## the reaction Ta(NH3)Br5* → Ta(NH3)Br4* + Br* on N-terminated ε-TaN(10-11)
r²SCAN+rVV10//rev-vdW-DF2 results
remark: this method puts whole depositions too far uphill
ΔE_r (each adsorbed species calculated separately): -3.74 eV

## the reaction NH* → H* + N* on Ru(10-11)
r²SCAN+rVV10//rev-vdW-DF2 results
remark: not checked against measurements
ΔE_r (each adsorbed species calculated separately): -0.09 eV